$\mathrm{V_{H}}$ (q = 0) (site 2 of 3) in tetragonal LiYB$_4$H$_{16}$ [#111] (44-atom cell) was studied in r2SCAN+D3(BJ), where its total spin moment per cell equals 1 Bohr magnetons and its largest on-site spin moment equals 0.311 Bohr magnetons.
$\mathrm{Ag_{Pt}}$ (10-fold site) in orthorhombic MoPt$_2$Si$_3$ [#26] (1 in 8) was studied in DFT (LDA) (remark: doubtful: it includes the strain energy of another functional's geometry), where its energy of substitution equals 2.04 eV.
$\mathrm{Ge_{Sn}}$ in monoclinic Sn$_2$Zr$_3$Se$_8$ [#12] (1 in 4) was studied in DFT-HSE06, where its theoretical largest E$_g$ near the Fermi energy equals 1.246 eV and its theoretical energy gap between occupied and unoccupied states equals 1.246 eV.
triclinic ordered Cu$_2$CdSi$_{0.5}$Ge$_{0.5}$Se$_2$Te$_2$ [#1] was studied in PET-MAD-S 1.6 (machine-learned potential), where its formation energy from the elements equals -0.33 eV atom⁻¹.
Within r2SCAN+rVV10, $\mathrm{Li_{Cr}}$ in cubic TaCr$_2$ [#227] (1 in 16) is found to have a mean density of states in a window of roughly ±0.4 eV centred on E$_F$ of 0.733 states/eV per atom.
A neutral Au-on-Pt antisite (next to 4 Cu and 8 Pt) in Pt4AuCu [P4/mmm] (24-atom cell) was studied in DFT-r2SCAN, where its mean density of states in a window of roughly ±0.4 eV centred on E$_F$ equals 0.966 states/eV per atom.
Within DFT-HSE06, the (11-20) surface of CrTiHfN3 [P3m1] (6.1 Å film) (remark: not the ground state; doubtful: it includes the strain energy of another functional's geometry) is found to have a surface energy σ of 2.67 J/m2.
Ta substituting for Ti (site 3 of 3) in HfNbTi3C5 [R3m] (1 in 12) was studied in PET-OMat-S (machine-learned potential), where its energy of substitution equals 0.09 eV.
monoclinic NbW$_4$S$_{10}$ [#8] was studied in HSE06+D3(BJ), where its mean density of states in a window of roughly ±0.4 eV centred on E$_F$ equals 0.175 states/eV per atom.
Hf substituting for Ta in Ta2Mo9 [P-1] (1 in 6) was studied in BEEF-vdW (remark: doubtful: it includes the strain energy of another functional's geometry), where its energy of substitution equals 0.13 eV.
The (001) surface of ZrInSn [Cmcm] (8.3 Å film) was studied in DFT-HSE06, where its theoretical band gap equals 0.00 eV.
Within DFT-PBEsol, $\mathrm{V_{Ge}}$ (q = 0) (site 4 of 4) in monoclinic ordered Ge$_{0.4}$Si$_{0.6}$ [#8] (30-atom cell, Ge-rich) (remark: doubtful: it relaxed to a cell whose proportions differ from the given one's by over 8%) is found to have a ΔE$_f$ of 2.77 eV.
Within AM05, tetragonal Ta$_2$Nb$_2$Ru [#139] (remark: doubtful: it includes the strain energy of another functional's geometry) is found to have a formation energy from the elements of -0.22 eV atom⁻¹.
Within N12, $\mathrm{V_{Si}}$ (q = 0) in hexagonal Zr$_2$Cr$_3$Si [#194] (36-atom cell, from the pure elements) (remark: doubtful: it includes the strain energy of another functional's geometry) is found to have a ΔE$_f$ of 5.12 eV.
Within B3PW91, a neutral Al vacancy (4-fold site) in Mg2InAl3O8 [C2/m] (28-atom cell) is found to have a theoretical largest E$_g$ near the Fermi energy of 2.368 eV, a theoretical energy gap between occupied and unoccupied states of 0.000 eV, a total spin moment per cell of 3 Bohr magnetons and a largest on-site spin moment of 0.712 Bohr magnetons.
Within DFT-PBEsol, $\mathrm{V_{Li}}$ (q = 0) in tetragonal KLi$_2$F$_3$ [#139] (54-atom cell) is found to have a total spin moment per cell of 1 Bohr magnetons and a largest on-site spin moment of 0.104 Bohr magnetons.
Within DFT-r2SCAN, a neutral Te vacancy (next to 3 Mo) in WMo3Se4Te4 [Pmm2] (24-atom cell) is found to have a theoretical energy gap between occupied and unoccupied states of 0.083 eV.
rhombohedral Au$_3$Al$_2$(10$\bar{1}$1) surface [#166] (10.5 Å film) was studied in DFT-PBEsol, where its surface energy σ equals 1.11 J/m2.
Within rVV10, P substituting for Se in HfSn2Se6 [R-3] (1 in 24) is found to have a mean density of states in a window of roughly ±0.4 eV centred on E$_F$ of 0.379 states/eV per atom.
$\mathrm{C_{Si}}$ (site 2 of 3) in trigonal TiSi$_3$O$_8$ [#143] (1 in 9) was studied in DFT-r2SCAN, where its doped-site bond distance d$_{avg}$, averaged over the 4 nearest neighbours equals 1.384 Å and its relative change in volume per atom equals -12.99 %.
Within r2SCAN+rVV10, TiMo2NbSe8 [Pmm2] is found to have a mean density of states in a window of roughly ±0.4 eV centred on E$_F$ of 0.546 states/eV per atom.
A thin (110)-oriented layer of Pd$_8$Te (about 12 Å thick, with Ni for the outermost Pd) was studied in HISS, where its theoretical band gap equals 0.00 eV.
rhombohedral ordered Mg$_{0.25}$Hg$_{0.75}$Se$_{0.25}$Te$_{0.75}$(11$\bar{2}$0) surface [#160] (4.5 Å film) was studied in r2SCAN+D4, where its E$_{vac}$ − E$_{CBM}$ equals 3.69 eV.
Within HSEsol, the (010) surface of MgHgZnTe3 [Cm] (8.9 Å film) is found to have an ionization potential of 5.86 eV.